{"formula": "BaLu2Te4", "sg": "Pnma", "xc": "r2SCAN meta-GGA", "magnetic moment [μB/atom]": 0.00}